Calculated properties

Calculations on Si/Ge0.96875Sn0.03125, (001) orientation, at the in-plane lattice constant of Si0.955Ge0.045 with HSE06 + SOC yield a conduction-band offset (Ge0.96875Sn0.03125 minus Si) of 0.406 eV, a valence-band offset (Si minus Ge0.96875Sn0.03125) of -1.11 eV, a computed band gap Eg of Si of 1.09 eV and a computed band gap Eg of Ge0.96875Sn0.03125 of 0.393 eV.